Calculated properties

| compound | space group | system | method | defect Huang-Rhys factor S | room-temperature linewidth of the acceptor emission band [eV] |
|---|---|---|---|---|---|
| BaSr3Te2Se2 | R3m | Rb on Sr's site | the study of a defect (r2SCAN, along one configuration coordinate) | 17.5 | 0.31 |
| CdBe3Se4 | Pna21 | As on Se's site | the study of a defect (r2SCAN+rVV10, along one configuration coordinate) | 7.7 | 0.34 |